First-principles data

Crystal; Symmetry; Theory; Result
Sr2(CN2)Br2; C2/m; r²SCAN shifted to the HSE06 gap; "photon energy at which the direct absorption coefficient reaches 1 μm⁻¹ 5.84 eV; theoretical absorption onset relative to the band gap 0.65 eV; photon energy at which the direct absorption coefficient reaches 10 μm⁻¹ 5.90 eV; absorption coefficient at 589 nm from direct transitions 0.00 per μm; theoretical maximum power conversion efficiency of a 0.5 μm thick solar cell from direct absorption 0.0 %"
Mg6AgSn5; Cmmm; r2SCAN; "ε2^inter(0.5 eV) 178; ε2^inter(0.75 eV) 111; ε2^inter(1 eV) 61; ε2^inter(1.25 eV) 33; ε2^inter(1.5 eV) 21; ε2^inter(2 eV) 14"
LaRh2Ga3; Cmcm; r2SCAN; "electric field gradient Vzz at La -11.5 ×10²¹ V/m²; electric field gradient asymmetry η at the lanthanum nucleus 0.64; abs(CQ) for La 57.2 MHz; position of the highest-frequency peak in the lanthanum NQR spectrum 11.7 MHz; electric field gradient Vzz at Rh -5.34 ×10²¹ V/m²; electric field gradient asymmetry η at the rhodium nucleus 0.58"
VPd6Ga; P4/mmm; r2SCAN; "normalized volume derivative of the magnetic moment, (V/M)(dM/dV) 1.75; K 180 GPa"